DFT results

FeCo3Pt3 (space group Cm) / HSE06 (remark: doubtful: it includes the strain energy of another functional's geometry) / enthalpy of formation -0.3 eV/atom
YSiGe (space group P63/mmc) / PBEsol / enthalpy of formation -0.6 eV/atom
Ca3SbBrCl2 (space group P4/mmm) / BEEF-vdW / enthalpy of formation -1.9 eV/atom
NbRh4Al5 (space group P4/mmm) / HSE06 (remark: doubtful: it includes the strain energy of another functional's geometry) / enthalpy of formation -1.2 eV/atom
VMo5 (space group Cmmm) / PET-OMat-S (machine-learned potential) / enthalpy of formation -0.1 eV/atom
YMnRuGe2 (space group I-4m2) / r2SCAN / enthalpy of formation -0.7 eV/atom
VNi (space group Pm-3m) / rev-vdW-DF2 / enthalpy of formation 0.0 eV/atom
GdPtSi (space group I41md) / PBEsol / enthalpy of formation -1.2 eV/atom
LaPt2SbAs (space group P4/nmm) / AM05 (remark: doubtful: it includes the strain energy of another functional's geometry) / enthalpy of formation -0.9 eV/atom
BaSrIn4O8 (space group P1) / r2SCAN (remark: doubtful: it includes the strain energy of another functional's geometry) / enthalpy of formation -2.1 eV/atom
Hf3Si4C2Ge5 (space group R3m) / PBEsol / enthalpy of formation 0.2 eV/atom
GaAl4AsSb4 (space group Imm2) / r2SCAN / enthalpy of formation -0.3 eV/atom
Sr8RuIrO12 (space group R-3) / MS0 (remark: doubtful: it includes the strain energy of another functional's geometry) / enthalpy of formation -2.5 eV/atom
Fe4IrCd5 (space group P4/mmm) / MS-B86bl (remark: doubtful: it includes the strain energy of another functional's geometry) / enthalpy of formation 0.4 eV/atom
Sr2MgNbO6 (space group C2/m) / HSE06 (remark: doubtful: it includes the strain energy of another functional's geometry) / enthalpy of formation -2.7 eV/atom
TiPtSe2Te2 (space group P3m1) / MS-B86bl (remark: doubtful: it includes the strain energy of another functional's geometry) / enthalpy of formation -0.6 eV/atom